Relaxed structures from a DFT study of an O vacancy near the interface of SiO2 on Si0.5Ge0.5(001) strained to Si

They can include metastable forms and reference structures, such as a clean host or a free molecule. Learned potentials proposed many of the starting structures, and made any amorphous part.

A reaction's end (FGe44H7O68Si89), relaxed in HSE06:
209
Lattice="10.8886 0 0 0 10.8886 0 0.5626 0.159 30.5215" pbc="T T T"
O 2.881 8.15 0.153
O 8.383 2.669 0.272
Si 4.398 4.162 0.618
Si 1.707 7.08 0.6
Si 3.952 9.311 0.637
Si 1.337 1.216 0.709
Si 9.155 9.113 0.749
Si 7.286 1.543 0.767
Si 9.457 3.783 0.843
Si 7.523 7.349 0.781
Si 2.814 5.397 1.883
Ge 5.712 2.796 2.042
Si 8.323 5.488 2.012
Ge 0.147 8.226 1.972
Ge 5.636 8.22 1.957
Si 2.814 10.853 2.018
Si 8.281 10.818 2.122
Ge 0.124 2.625 2.168
Ge 4.218 6.758 3.322
Ge 4.221 1.377 3.364
Si 1.547 4.073 3.4
Ge 9.723 6.784 3.441
Si 1.499 9.535 3.449
Si 7.021 4.148 3.475
Si 6.891 9.546 3.495
Ge 9.632 1.26 3.558
Si 2.893 2.752 4.797
Ge 5.562 5.42 4.843
Si 2.884 8.16 4.76
Si 8.312 8.181 4.805
Si 8.325 2.753 4.857
Ge 0.18 5.38 4.86
Ge 0.148 10.797 4.936
Ge 5.536 10.886 4.88
Ge 1.555 1.367 6.235
Si 4.198 4.068 6.246
Ge 1.578 6.795 6.23
Ge 6.98 6.809 6.236
Si 4.16 9.495 6.234
Ge 6.972 1.379 6.257
Si 9.666 4.051 6.265
Si 9.615 9.471 6.282
Si 8.305 5.388 7.631
Ge 0.152 8.151 7.649
Si 2.841 10.834 7.641
Ge 0.16 2.723 7.677
Ge 5.588 2.756 7.664
Si 2.876 5.398 7.658
Ge 5.579 8.193 7.651
Si 8.294 10.845 7.657
Ge 4.186 1.338 9.025
Ge 9.653 6.748 9.042
Ge 9.637 1.326 9.083
Si 1.553 4.056 9.068
Si 6.987 4.074 9.071
Ge 4.206 6.783 9.082
Si 1.511 9.507 9.059
Si 6.957 9.526 9.069
Si 8.304 8.145 10.414
Si 2.889 2.716 10.461
Si 8.299 2.729 10.484
Ge 5.608 5.391 10.495
Ge 11.037 5.362 10.462
Si 2.847 8.185 10.466
Ge 11.022 10.812 10.497
Ge 5.558 10.871 10.459
Si 9.594 9.451 11.848
Ge 1.569 1.32 11.872
Ge 6.916 1.375 11.901
Si 4.223 4.036 11.886
Si 9.658 4.046 11.882
Ge 1.531 6.758 11.869
Ge 7.013 6.79 11.893
Si 4.172 9.545 11.858
Ge 5.586 8.23 13.212
Si 8.21 10.766 13.205
Ge 11.055 2.698 13.252
Si 2.915 5.389 13.259
Si 8.349 5.382 13.305
Ge 10.946 8.084 13.256
Si 2.874 10.839 13.338
Ge 5.553 2.753 13.406
Ge 9.609 1.22 14.508
Si 1.572 4.051 14.626
Ge 4.274 6.826 14.633
Si 1.484 9.394 14.588
Si 6.893 9.512 14.716
Si 7.025 4.116 14.757
Ge 9.611 6.749 14.815
Ge 4.18 1.32 14.857
Si 10.942 10.681 15.849
Si 8.361 2.608 15.976
Si 2.83 8.117 16.019
Ge 11.132 5.34 16.101
Ge 5.845 5.715 16.123
Si 8.19 8.184 16.148
Si 2.984 2.942 16.161
Ge 5.602 10.82 16.274
O 1.074 0.82 16.611
Si 10.072 3.563 17.233
Si 4.273 4.498 17.251
Si 9.454 9.689 17.341
Si 1.862 6.498 17.412
Si 7.348 1.104 17.467
Si 3.986 9.499 17.489
Si 0.801 1.975 17.71
O 2.286 2.642 17.666
O 3.125 5.533 17.95
Ge 6.863 7.161 17.907
O 8.469 10.879 17.913
H 3.029 10.468 18.091
O 5.107 3.764 18.437
H 9.664 3.961 18.59
O 10.099 8.895 18.618
O 6.931 1.938 18.801
O 1.188 7.114 18.761
O 11.232 1.239 19.066
Si 5.255 8.499 19.178
Si 6.37 3.351 19.354
O 7.571 4.448 19.395
O 9.651 6.384 19.432
Si 10.698 7.631 19.436
H 3.655 5.586 19.484
Si 8.076 5.982 19.661
O 5.975 9.902 19.749
F 4.22 5.592 20.247
Si 10.942 1.306 20.647
O 5.824 3.152 20.839
O 11.069 8.177 20.911
O 9.357 1.268 21.019
O 0.678 2.692 21.155
Si 5.669 10.493 21.233
O 4.643 0.845 21.254
O 7.893 6.262 21.256
O 0.706 10.837 21.257
O 3.245 3.001 21.517
Si 4.653 7.783 21.454
Si 4.707 2.393 21.713
O 1.663 5.068 21.843
O 7.049 0.137 21.852
O 3.128 7.376 21.872
Si 10.924 9.487 21.853
Si 1.786 3.448 22.047
O 9.334 9.755 22.046
Si 8.614 0.315 22.108
O 4.983 9.278 22.059
O 5.625 6.781 22.279
Si 7.055 6.145 22.642
Si 2.436 6.187 22.727
O 6.949 4.603 23.133
O 5.215 2.557 23.24
O 0.728 9.234 23.278
O 8.795 0.952 23.572
O 1.479 2.975 23.553
O 3.553 5.359 23.564
O 1.446 6.804 23.839
O 7.719 6.982 23.864
Si 6.197 3.526 24.084
H 1.91 3.398 24.301
Si 0.689 8.099 24.418
O 10.068 7.686 24.734
O 7.226 2.59 24.901
Si 8.113 1.241 24.997
Si 3.929 5.167 25.113
O 5.312 4.348 25.162
Si 8.609 7.235 25.191
O 7.203 10.85 25.438
O 2.717 4.288 25.761
O 4.084 6.599 25.821
O 1.368 8.653 25.758
O 9.329 1.49 26.03
O 8.728 5.848 26.036
O 8.008 8.418 26.133
O 5.48 8.844 26.213
Si 6.915 9.585 26.414
H 2.825 10.634 26.352
O 0.789 2.713 26.656
Si 4.574 7.686 26.91
Si 2.154 9.458 26.915
Si 10.187 2.266 27.145
Si 2.064 3.609 27.079
O 9.399 3.646 27.499
Si 9.004 5.224 27.503
O 3.272 8.43 27.526
O 3.186 2.682 27.773
O 5.375 4.171 27.921
O 6.933 10.192 27.925
O 5.429 6.857 28.021
O 1.101 9.955 28.044
O 1.653 4.789 28.09
O 10.228 6.06 28.191
O 5.398 1.469 28.277
O 10.386 1.201 28.359
O 7.649 5.405 28.358
Si 4.613 2.861 28.503
Si 6.061 5.482 28.602
Si 6.181 0.245 29.004
Si 0.612 5.544 29.059
Si 11.04 10.774 29.063
O 9.931 9.764 29.695
O 1.439 6.719 29.798
O 5.13 10.222 29.839
H 7.784 7.271 29.876
O 7.268 0.926 29.979
O 4.42 3.184 30.081
O 10.918 4.489 30.124
H 2.518 2.256 30.244
O 5.774 5.41 30.204
O 0.978 0.334 30.371

A reaction's end (FGe44H7O68Si89), relaxed in HSE06:
209
Lattice="10.8886 0 0 0 10.8886 0 0.5626 0.159 30.5215" pbc="T T T"
O 2.846 8.155 0.141
O 8.351 2.672 0.287
Si 1.669 7.085 0.589
Si 3.912 9.319 0.632
Si 1.302 1.231 0.723
Si 4.397 4.168 0.673
Si 7.261 1.544 0.79
Si 7.503 7.348 0.791
Si 9.132 9.11 0.77
Si 9.413 3.79 0.868
Si 2.791 5.413 1.885
Ge 5.612 8.235 1.945
Si 8.299 5.498 2.036
Ge 0.134 8.234 1.98
Si 2.788 10.863 2.019
Ge 5.712 2.804 2.082
Si 8.272 10.826 2.134
Ge 0.102 2.644 2.179
Ge 4.205 6.773 3.317
Ge 4.207 1.379 3.367
Si 1.538 4.085 3.403
Ge 9.719 6.79 3.445
Si 7.019 4.158 3.505
Si 1.49 9.542 3.453
Si 6.878 9.55 3.491
Ge 9.624 1.269 3.567
Si 2.893 2.767 4.794
Ge 5.556 5.442 4.846
Si 2.887 8.178 4.759
Si 8.313 8.196 4.798
Si 8.333 2.767 4.87
Ge 0.184 5.397 4.862
Ge 0.15 10.813 4.938
Ge 5.536 10.899 4.875
Ge 1.565 1.381 6.231
Si 4.203 4.081 6.242
Ge 1.588 6.811 6.224
Ge 6.993 6.824 6.227
Si 4.172 9.51 6.228
Ge 6.977 1.389 6.253
Si 9.682 4.066 6.266
Si 9.621 9.483 6.277
Si 2.891 5.42 7.649
Si 8.325 5.41 7.62
Ge 0.17 8.172 7.64
Ge 5.605 8.218 7.635
Si 2.864 10.856 7.63
Si 8.309 10.864 7.647
Ge 0.184 2.746 7.67
Ge 5.606 2.777 7.656
Ge 4.212 1.357 9.017
Ge 9.679 6.765 9.031
Si 1.541 9.526 9.042
Ge 9.663 1.345 9.062
Si 1.578 4.078 9.06
Si 7.015 4.095 9.054
Ge 4.24 6.806 9.053
Si 6.98 9.547 9.058
Si 2.925 2.747 10.446
Si 2.898 8.213 10.437
Si 8.338 8.172 10.393
Ge 5.591 10.896 10.449
Si 8.341 2.757 10.461
Ge 5.64 5.419 10.465
Ge 11.071 5.388 10.454
Ge 11.063 10.844 10.468
Ge 1.607 1.35 11.848
Ge 1.602 6.78 11.831
Si 9.645 9.479 11.809
Si 4.207 9.571 11.849
Ge 6.962 1.407 11.871
Si 4.267 4.07 11.862
Si 9.702 4.061 11.871
Ge 7.048 6.812 11.861
Ge 11.118 2.727 13.248
Si 2.965 5.414 13.247
Ge 11.036 8.128 13.187
Ge 5.628 8.246 13.187
Si 8.279 10.81 13.16
Si 8.384 5.407 13.267
Si 2.913 10.885 13.319
Ge 5.61 2.796 13.367
Ge 9.672 1.242 14.497
Si 1.65 4.065 14.633
Ge 4.325 6.848 14.622
Si 1.519 9.446 14.567
Si 6.973 9.541 14.642
Si 7.07 4.147 14.735
Ge 9.728 6.763 14.699
Ge 4.223 1.39 14.813
Si 8.443 2.66 15.944
Si 11.004 10.73 15.876
Si 2.866 8.165 15.975
Si 8.393 8.251 15.984
Ge 11.183 5.371 16.059
Ge 5.89 5.722 16.115
Si 3.076 2.993 16.202
Ge 5.687 10.89 16.156
O 1.141 0.873 16.621
Si 10.141 3.601 17.237
Si 4.291 4.599 17.337
Si 9.502 9.745 17.345
Si 7.39 1.168 17.394
Si 1.872 6.56 17.373
Si 4.079 9.588 17.355
O 2.361 2.664 17.695
Ge 7.156 7.175 17.675
Si 0.875 2.002 17.753
O 3.091 5.592 17.871
O 8.457 10.903 17.89
H 3.192 10.508 18.116
O 5.076 3.941 18.599
H 9.681 4.035 18.568
O 6.894 2.014 18.696
O 1.14 7.163 18.694
O 10.032 8.913 18.655
Si 5.488 8.443 18.763
O 0.437 1.232 19.108
Si 6.377 3.393 19.369
O 7.582 4.486 19.437
F 4.988 7.03 19.389
Si 10.695 7.658 19.447
O 9.649 6.414 19.571
Si 8.058 6.035 19.668
O 5.886 9.497 19.956
H 3.814 8.192 20.635
Si 11 1.267 20.69
O 5.882 3.058 20.851
O 11.167 8.186 20.897
O 9.404 1.2 21.021
O 4.682 0.745 21.216
O 0.703 2.661 21.22
O 7.684 6.371 21.226
Si 5.657 10.347 21.33
O 0.762 10.814 21.352
O 3.289 2.963 21.471
Si 4.734 2.301 21.687
O 7.092 10.918 21.759
Si 10.981 9.436 21.902
O 1.673 5.021 21.974
Si 4.313 7.923 21.973
Si 8.641 0.232 22.086
Si 1.85 3.388 22.087
O 9.386 9.687 22.051
O 5.391 6.756 22.295
O 5.007 9.333 22.427
Si 6.862 6.172 22.616
O 2.929 7.457 22.656
O 6.816 4.611 23.069
Si 2.246 6.063 23.08
O 5.199 2.479 23.23
O 0.737 9.071 23.328
O 8.769 0.852 23.563
O 1.613 2.832 23.581
O 3.426 5.197 23.759
O 7.5 6.976 23.878
Si 6.172 3.485 24.048
O 1.1 6.526 24.118
H 2.071 3.212 24.334
Si 0.506 7.988 24.505
O 9.823 7.794 24.681
O 7.259 2.574 24.816
Si 8.086 1.195 24.974
O 5.338 4.26 25.201
Si 8.424 7.228 25.185
Si 3.944 5.053 25.266
O 7.133 10.838 25.438
O 2.771 4.153 25.922
O 4.102 6.52 25.903
O 1.156 8.53 25.865
O 9.293 1.448 26.018
O 8.645 5.841 26.011
O 7.828 8.369 26.175
H 2.705 10.499 26.244
O 5.344 8.882 26.269
Si 6.802 9.593 26.434
O 0.739 2.666 26.715
Si 2.032 9.385 26.919
Si 4.501 7.674 26.967
Si 10.115 2.239 27.152
Si 2.008 3.536 27.195
O 9.325 3.629 27.462
Si 8.93 5.208 27.476
O 3.151 8.361 27.538
O 6.878 10.215 27.933
O 3.088 2.607 27.953
O 5.223 4.214 27.965
O 1.586 4.767 28.133
O 5.377 6.896 28.099
O 1.055 9.986 28.062
O 10.157 6.04 28.17
O 5.39 1.51 28.294
O 7.567 5.375 28.326
O 10.281 1.188 28.382
Si 4.554 2.86 28.579
Si 5.993 5.492 28.633
Si 6.141 0.266 29.022
Si 0.537 5.554 29.066
Si 10.982 10.785 29.083
O 9.897 9.753 29.715
O 1.37 6.734 29.796
O 5.072 10.245 29.834
H 7.792 7.25 29.883
O 7.229 0.919 30.011
O 10.844 4.514 30.14
O 4.435 3.159 30.163
O 5.766 5.405 30.24
H 2.489 2.275 30.272
O 0.922 0.37 30.38

A reaction's end (FGe44H7O68Si89), relaxed in r2SCAN:
209
Lattice="10.8886 0 0 0 10.8886 0 0.5626 0.159 30.5215" pbc="T T T"
O 2.873 8.156 0.135
O 8.385 2.667 0.25
Si 4.388 4.152 0.612
Si 1.697 7.085 0.587
Si 3.947 9.316 0.621
Si 1.328 1.23 0.698
Si 9.143 9.11 0.738
Si 7.285 1.544 0.757
Si 9.455 3.785 0.827
Si 7.509 7.351 0.761
Si 2.8 5.393 1.871
Ge 5.627 8.224 1.946
Ge 5.713 2.799 2.034
Si 8.318 5.492 1.993
Ge 0.14 8.23 1.962
Si 2.818 10.869 2.002
Si 8.278 10.82 2.116
Ge 0.114 2.631 2.163
Ge 4.21 6.757 3.309
Ge 4.223 1.381 3.359
Si 1.537 4.075 3.397
Ge 9.717 6.785 3.43
Si 1.496 9.545 3.432
Si 7.02 4.151 3.466
Si 6.884 9.547 3.489
Ge 9.628 1.262 3.552
Si 2.879 8.164 4.749
Si 2.89 2.754 4.792
Ge 5.559 5.422 4.835
Si 8.309 8.182 4.801
Si 8.322 2.754 4.854
Ge 0.173 5.385 4.856
Ge 0.147 10.801 4.929
Ge 5.534 10.888 4.878
Ge 1.552 1.369 6.232
Si 4.198 4.07 6.242
Ge 1.573 6.801 6.223
Ge 6.976 6.811 6.232
Si 4.158 9.496 6.23
Ge 6.969 1.382 6.255
Si 9.664 4.053 6.265
Si 9.617 9.473 6.277
Si 8.3 5.392 7.632
Ge 5.577 8.195 7.65
Si 2.838 10.837 7.64
Ge 0.16 2.725 7.676
Ge 5.586 2.758 7.665
Si 2.873 5.403 7.654
Ge 0.15 8.154 7.65
Si 8.293 10.848 7.655
Ge 4.185 1.339 9.027
Ge 9.652 6.75 9.043
Ge 9.638 1.327 9.083
Si 1.551 4.059 9.068
Si 6.983 4.077 9.074
Ge 4.205 6.784 9.08
Si 1.51 9.509 9.062
Si 6.955 9.528 9.069
Si 8.304 8.147 10.418
Si 2.888 2.718 10.465
Si 8.301 2.731 10.486
Ge 5.606 5.394 10.5
Ge 11.035 5.362 10.464
Si 2.849 8.186 10.469
Ge 11.022 10.816 10.503
Ge 5.556 10.872 10.461
Ge 1.567 1.325 11.88
Ge 6.916 1.376 11.9
Si 4.223 4.038 11.894
Si 9.661 4.046 11.889
Ge 1.531 6.758 11.869
Ge 7.013 6.792 11.9
Si 4.176 9.545 11.866
Si 9.594 9.453 11.854
Ge 5.591 8.232 13.224
Si 8.209 10.773 13.211
Ge 11.056 2.7 13.267
Si 2.911 5.392 13.269
Si 8.351 5.384 13.315
Ge 10.948 8.081 13.259
Si 2.875 10.842 13.344
Ge 5.559 2.755 13.411
Ge 9.604 1.222 14.521
Si 1.573 4.054 14.644
Ge 4.277 6.827 14.641
Si 1.482 9.392 14.591
Si 6.899 9.516 14.729
Si 7.03 4.114 14.77
Ge 9.619 6.748 14.825
Ge 4.185 1.324 14.861
Si 10.945 10.683 15.855
Si 8.365 2.61 16.002
Si 2.83 8.118 16.026
Ge 11.134 5.343 16.129
Ge 5.847 5.713 16.131
Si 2.996 2.944 16.174
Si 8.207 8.191 16.16
Ge 5.605 10.828 16.286
O 1.089 0.839 16.585
Si 10.08 3.561 17.264
Si 4.283 4.5 17.267
Si 1.869 6.503 17.432
Si 9.469 9.694 17.366
Si 7.35 1.102 17.492
Si 3.983 9.507 17.492
Si 0.815 1.968 17.715
O 2.302 2.637 17.685
Ge 6.87 7.163 17.909
O 8.472 10.876 17.943
O 3.133 5.534 17.97
H 3.026 10.473 18.102
O 5.109 3.761 18.457
H 9.684 3.94 18.632
O 10.114 8.908 18.652
O 6.934 1.928 18.835
O 1.207 7.119 18.79
O 0.359 1.189 19.053
Si 5.261 8.501 19.172
Si 6.378 3.353 19.372
O 7.58 4.45 19.398
O 9.66 6.382 19.435
H 3.654 5.567 19.518
Si 10.709 7.63 19.459
Si 8.08 5.988 19.662
O 5.991 9.905 19.744
F 4.222 5.564 20.284
Si 10.952 1.287 20.635
O 5.84 3.17 20.864
O 11.072 8.158 20.945
O 9.363 1.256 21
O 0.689 2.685 21.12
O 4.649 0.853 21.242
Si 5.675 10.499 21.228
O 7.892 6.274 21.258
O 0.713 10.826 21.273
O 3.251 3.006 21.512
Si 4.65 7.785 21.45
Si 4.714 2.398 21.72
O 1.661 5.072 21.81
O 7.05 0.149 21.857
O 3.119 7.387 21.865
Si 10.926 9.478 21.878
Si 1.784 3.451 22.024
Si 8.618 0.319 22.105
O 4.987 9.282 22.055
O 9.334 9.752 22.064
O 5.611 6.772 22.282
Si 7.047 6.144 22.641
Si 2.435 6.182 22.709
O 6.956 4.598 23.129
O 5.213 2.552 23.254
O 0.728 9.23 23.307
O 1.458 2.986 23.532
O 3.555 5.346 23.542
O 8.807 0.977 23.563
O 1.447 6.785 23.835
O 7.697 6.988 23.867
Si 6.201 3.527 24.09
H 1.898 3.403 24.281
Si 0.687 8.073 24.43
O 10.063 7.651 24.728
O 7.23 2.594 24.916
Si 8.119 1.242 24.993
Si 3.927 5.171 25.098
O 5.32 4.364 25.162
Si 8.598 7.22 25.192
O 7.21 10.84 25.413
O 2.718 4.287 25.747
O 4.069 6.61 25.804
O 1.357 8.605 25.785
O 9.332 1.473 26.036
O 8.698 5.826 26.032
O 8.015 8.409 26.141
O 5.481 8.847 26.194
H 2.805 10.613 26.326
Si 6.92 9.581 26.401
O 0.785 2.717 26.645
Si 4.576 7.689 26.898
Si 2.15 9.442 26.918
Si 10.188 2.262 27.147
Si 2.065 3.609 27.067
O 9.391 3.636 27.505
Si 8.994 5.214 27.502
O 3.283 8.433 27.536
O 3.182 2.672 27.761
O 5.364 4.173 27.911
O 6.946 10.191 27.912
O 5.44 6.859 28.004
O 1.664 4.796 28.08
O 1.107 9.953 28.053
O 5.404 1.465 28.25
O 10.225 6.06 28.171
O 10.396 1.207 28.371
O 7.648 5.392 28.375
Si 4.611 2.853 28.49
Si 6.056 5.48 28.598
Si 6.184 0.242 28.987
Si 0.611 5.549 29.042
Si 11.039 10.771 29.069
O 9.918 9.762 29.682
O 1.427 6.736 29.779
O 5.126 10.216 29.814
H 7.762 7.289 29.854
O 7.269 0.925 29.966
O 4.427 3.16 30.075
O 10.923 4.485 30.105
H 2.465 2.275 30.208
O 5.753 5.413 30.199
O 0.97 0.319 30.39

A reaction's end (FGe44H7O68Si89), relaxed in r2SCAN:
209
Lattice="10.8886 0 0 0 10.8886 0 0.5626 0.159 30.5215" pbc="T T T"
O 2.873 8.156 0.126
O 8.386 2.668 0.244
Si 4.391 4.144 0.612
Si 1.696 7.085 0.578
Si 3.95 9.315 0.614
Si 1.331 1.237 0.694
Si 9.149 9.11 0.736
Si 7.288 1.543 0.751
Si 9.456 3.787 0.822
Si 7.511 7.354 0.758
Si 2.801 5.392 1.863
Ge 5.628 8.227 1.944
Ge 5.721 2.8 2.034
Si 8.321 5.496 1.99
Ge 0.146 8.232 1.959
Si 2.823 10.875 1.993
Si 8.283 10.822 2.111
Ge 0.115 2.634 2.161
Ge 4.21 6.76 3.304
Ge 4.226 1.386 3.357
Si 1.538 4.08 3.394
Ge 9.72 6.791 3.428
Si 1.5 9.552 3.426
Si 7.024 4.157 3.465
Si 6.887 9.552 3.485
Ge 9.629 1.267 3.551
Si 2.883 8.172 4.744
Si 2.894 2.762 4.791
Ge 5.562 5.429 4.832
Si 8.312 8.19 4.799
Si 8.326 2.762 4.853
Ge 0.177 5.394 4.855
Ge 0.152 10.809 4.927
Ge 5.539 10.896 4.874
Ge 1.555 1.379 6.231
Si 4.201 4.08 6.243
Ge 1.576 6.814 6.221
Ge 6.98 6.82 6.23
Si 4.162 9.506 6.225
Ge 6.972 1.392 6.253
Si 9.668 4.063 6.263
Si 9.62 9.484 6.277
Si 8.305 5.403 7.631
Ge 5.582 8.207 7.646
Si 2.846 10.848 7.637
Ge 0.165 2.739 7.676
Ge 5.592 2.769 7.667
Si 2.876 5.419 7.653
Ge 0.156 8.168 7.652
Si 8.297 10.863 7.654
Ge 4.188 1.352 9.028
Ge 9.657 6.762 9.043
Ge 9.641 1.344 9.083
Si 1.554 4.077 9.068
Si 6.99 4.09 9.076
Ge 4.209 6.802 9.081
Si 1.518 9.526 9.063
Si 6.957 9.543 9.066
Si 8.308 8.163 10.411
Si 2.894 2.739 10.462
Si 8.311 2.75 10.494
Ge 5.609 5.409 10.496
Ge 11.039 5.378 10.472
Si 2.855 8.203 10.475
Ge 11.034 10.841 10.499
Ge 5.559 10.885 10.464
Si 9.609 9.47 11.837
Ge 1.57 1.36 11.881
Ge 6.919 1.393 11.899
Si 4.226 4.058 11.895
Si 9.669 4.065 11.908
Ge 1.54 6.772 11.877
Ge 7.015 6.81 11.889
Si 4.175 9.567 11.877
Ge 5.59 8.238 13.22
Si 8.232 10.791 13.191
Ge 11.079 2.735 13.296
Si 2.918 5.405 13.284
Si 8.348 5.412 13.317
Ge 10.956 8.105 13.252
Si 2.873 10.885 13.348
Ge 5.561 2.775 13.409
Ge 9.614 1.24 14.517
Si 1.475 9.433 14.582
Si 1.599 4.085 14.701
Ge 4.282 6.839 14.653
Si 6.924 9.525 14.689
Si 7.024 4.138 14.768
Ge 9.627 6.776 14.819
Ge 4.178 1.372 14.875
Si 10.939 10.705 15.874
Si 8.376 2.643 15.981
Si 2.83 8.166 15.999
Si 8.217 8.214 16.147
Ge 11.129 5.393 16.156
Ge 5.828 5.7 16.159
Ge 5.636 10.843 16.211
Si 3.025 2.985 16.264
O 1.086 0.861 16.599
Si 10.081 3.586 17.263
Si 7.32 1.146 17.437
Si 4.242 4.596 17.394
Si 1.855 6.594 17.438
Si 4.04 9.541 17.428
Si 9.431 9.74 17.377
Si 0.801 1.98 17.736
O 2.292 2.64 17.746
Ge 6.905 7.155 17.894
O 8.433 10.929 17.941
O 3.095 5.65 17.967
H 3.134 10.567 18.001
H 9.653 3.939 18.628
O 6.798 1.992 18.731
O 5.037 3.994 18.682
O 10.015 8.943 18.693
O 1.203 7.278 18.801
O 11.191 1.191 19.055
Si 5.277 8.483 19.113
Si 6.338 3.381 19.417
O 9.68 6.363 19.4
O 7.582 4.431 19.465
Si 10.647 7.667 19.463
Si 8.101 5.972 19.667
H 2.206 8.466 19.785
O 5.952 9.881 19.762
F 2.587 9.267 20.097
Si 10.882 1.273 20.636
O 5.857 3.066 20.909
O 9.285 1.235 20.979
O 11 8.151 20.967
O 0.646 2.648 21.147
O 4.591 0.78 21.329
O 7.974 6.263 21.274
Si 5.625 10.434 21.258
O 0.63 10.831 21.304
Si 4.669 7.705 21.374
O 3.251 2.985 21.503
O 3.161 7.165 21.698
Si 4.696 2.338 21.759
O 1.614 4.99 21.866
Si 10.869 9.476 21.902
O 6.994 10.992 21.89
Si 1.772 3.372 22.042
Si 8.563 0.305 22.108
O 5.622 6.636 22.147
O 4.98 9.168 22.055
O 9.276 9.737 22.095
Si 7.067 6.093 22.614
Si 2.443 6.106 22.692
O 6.98 4.548 23.113
O 5.185 2.537 23.293
O 0.69 9.226 23.322
O 8.778 0.994 23.547
O 1.501 2.865 23.549
O 3.568 5.301 23.544
O 1.512 6.816 23.796
O 7.636 6.963 23.865
Si 6.205 3.51 24.098
H 1.953 3.282 24.29
Si 0.671 8.041 24.414
O 10.054 7.551 24.655
O 7.223 2.582 24.94
Si 8.118 1.235 24.994
Si 3.94 5.154 25.102
O 5.349 4.379 25.165
Si 8.582 7.188 25.165
O 7.217 10.827 25.41
O 2.74 4.261 25.754
O 4.065 6.603 25.789
O 1.291 8.552 25.803
O 9.345 1.461 26.023
O 8.674 5.805 26.023
O 8.04 8.402 26.109
O 5.498 8.826 26.189
H 2.758 10.571 26.249
Si 6.936 9.564 26.394
O 0.788 2.714 26.646
Si 4.575 7.679 26.885
Si 2.123 9.416 26.892
Si 10.19 2.254 27.14
Si 2.071 3.598 27.075
O 9.384 3.623 27.495
Si 8.986 5.201 27.494
O 3.277 8.429 27.506
O 3.179 2.656 27.777
O 5.359 4.161 27.908
O 6.959 10.174 27.906
O 5.43 6.846 27.995
O 1.112 9.953 28.043
O 1.669 4.795 28.075
O 5.411 1.452 28.239
O 10.223 6.048 28.152
O 10.395 1.201 28.365
O 7.643 5.383 28.372
Si 4.616 2.837 28.492
Si 6.05 5.47 28.593
Si 6.194 0.231 28.978
Si 0.609 5.547 29.032
Si 11.046 10.769 29.063
O 9.928 9.759 29.679
O 1.421 6.738 29.769
O 5.135 10.206 29.805
H 7.763 7.289 29.851
O 7.274 0.92 29.958
O 4.445 3.141 30.079
O 10.92 4.486 30.097
H 2.461 2.293 30.21
O 5.748 5.408 30.193
O 0.981 0.323 30.378
